Computed values

formula; space group; case; functional; remark; surface formation energy [J m-2]
(302) ZrVIr surface; Amm2; -; r²SCAN; -; 2.61
(010) MnAuB surface; Cmcm; -; r²SCAN; -; 1.45
Ca3PbO; P63/mmc; (30-31) surface; r²SCAN; perhaps lowered by a distortion; 0.92
PrPtGa2; Cmcm; (170) surface; r²SCAN; -; 1.23
(013) ordered Ta₀.₇₅Nb₀.₂₅As surface; Pmm2; -; r²SCAN; -; 1.89
(100) BeGa₂O₄ surface; Pnma; -; r2SCAN+rVV10; -; 1.88
Ca₅Si₂O₈(O₂); P2₁/c; (100) surface; r²SCAN; -; 1.73
(113) IrPt₇Si₂ surface; Pmm2; -; r²SCAN; -; 1.68
(001) MgNiAl₂ surface; P4/mmm; without spin polarization; r²SCAN; -; 0.95
Zn2PtO4; Cm; (31-1) surface; r²SCAN; may be polar; 1.63
(001) CuP₁₅ surface; P2₁/c; -; r²SCAN; -; 0.14
(112) MgGeSb₂ surface; I4̄2d; -; r2SCAN+rVV10; -; 0.59
CaNd2Ga2O7; Cc; (511) surface; r²SCAN; -; 1.34
(112̄0) V₉Mn₈Fe₂ surface; R3; -; r²SCAN; -; 2.47
(001) Ti₇F₂₇ surface; P1; -; r2SCAN+U+rVV10; may be polar; 0.10
(011̄2) Mg₃Ni₂ surface; P3̄m1; without spin polarization; r²SCAN; -; 1.09
BaCaMg4N4; P-3m1; (01-12) surface; r²SCAN; -; 0.76
(001) TaMoB₂ surface; Amm2; -; r²SCAN; -; 3.56
(112) MgTaF₇ surface; Imma; -; r2SCAN+rVV10; may be polar; 0.46
(210) TiGe surface; Pnma; -; r²SCAN; -; 1.13
(001) LuZnGaO₄ surface; P4₁22; -; r²SCAN; -; 1.15
(101) Zr₂GeSeS₄ surface; P2₁/m; -; r²SCAN; -; 0.07
Ca2AuSb; Fm-3m; (331) surface; r²SCAN; -; 0.61
Cr3N4; P-6m2; (10-11) surface; r²SCAN; -; 1.80
Hf2NiRuSb2; I-42d; (100) surface, no spin; r²SCAN; -; 1.91
(211) VPt₈ surface; I4/mmm; -; r²SCAN; -; 2.10
(131̄) Cu₃Mg₂SbO₆ surface; C2/m; -; r²SCAN; -; 1.03
(021) Na₂HfO₃ surface; C2/m; -; r²SCAN; -; 1.04
Ag3As2O7; Pnma; (011) surface; r²SCAN; -; 0.34
(0001) Ba₂Th₃Sn₃C surface; P6₃/mcm; another termination; r²SCAN; -; 0.74
(100) Si₅O₄N₄ surface; Pmn2₁; -; r²SCAN; may be polar; 2.38
(101) Pt₂SnSb surface; Pmmn; -; r²SCAN; -; 0.82